Computed values

Formula; System; Theory; Al-F distance in the product between the atoms that were meant to bond [Å]
AlN(10-10) with each topmost Al capped by one NH2 and each topmost N by one H; etch step *Al + *NH2 + HF(g) + NH3(g) → *Al-F + NH3(g) + NH3(g) (HF turning NH2 into NH3, with NH3 as the proton's relay), 0.93 nm² cell; r2SCAN+rVV10; 3.46